Al(CH3CH(CH2)CH3)Cl2(ad) dissociation to Al(CH3CH(CH2)CH3)Cl(ad) + Cl(ad) over Ni2Al3(10-11) (Al termination) was studied in harmonic transition-state theory on r2SCAN+rVV10//rev-vdW-DF2 (remark: the same calculation in rev-vdW-DF2 missed its lab check on barriers), where its log10(k1/s⁻¹), forward step, T = 200 °C equals 8.2, its log10(k1/s⁻¹), forward step, T = 300 °C equals 9.1, its log10(k1/s⁻¹), forward step, T = 400 °C equals 9.7, its log10 of the site-normalized backward rate constant in s⁻¹ at unit coverages, 300 °C equals 9.5 and its base-10 logarithm of the reactive sticking coefficient at 300 °C equals 0.0.

the reaction SiH3Cl* → SiH2Cl* + H* on Co/Si-terminated CoSi(100) precovered with 3.4 CH2CHCH2 per nm² (1.17 nm² cell) was studied in harmonic transition-state theory on r2SCAN+rVV10//rev-vdW-DF2 (remark: the same calculation in rev-vdW-DF2 missed its lab check on clean surfaces' barriers; the layer rearranges into a higher form than its reference, and a lower one may exist; it may split as it lands; the slab's lower magnetic state isn't used), where its log10(k1/s⁻¹), forward step, T = 200 °C equals 11.6, its log10(k1/s⁻¹), forward step, T = 300 °C equals 11.9 and its log10(k1/s⁻¹), forward step, T = 400 °C equals 12.0.